Task: estimate the r2SCAN meta-GGA result for an O atom (bonded to 3 Ga and 1 Zn; to 2 Ga and 2 Zn without the defect; 3.26 Å from the defect) at interstitial H (charge -1; as a hydroxyl; nearest metals Ga at 2.3 Å, Ga at 2.4 Å, Ga at 2.4 Å, Zn at 2.7 Å and Ga at 3.1 Å) in amorphous Ga-Zn-O with Ga:Zn = 5:1 (remark: such values missed their lab check; a learned potential made the glass; metals trap two of the electrons; includes a lasting rearrangement of the glass).
Answer: ¹⁷O NMR quadrupolar coupling parameter C_Q -3.66 MHz and asymmetry parameter η of the electric field gradient tensor 0.53

Task: estimate the HSE06 on r2SCAN geometries result for an O atom (bonded to 2 Ga and 1 Zn; 3.29 Å from the defect) at interstitial H (charge -1; as H on metal; nearest metals Ga at 1.6 Å, Zn at 1.8 Å, Ga at 2.8 Å, Ga at 2.9 Å and Ga at 3.0 Å) in amorphous phase of In-Ga-Zn-O with 1:4:1 cation stoichiometry (remark: such values missed their lab check; a learned potential made the glass; usually not the lowest form at this charge).
Answer: ¹⁷O NMR quadrupolar coupling parameter C_Q 5.15 MHz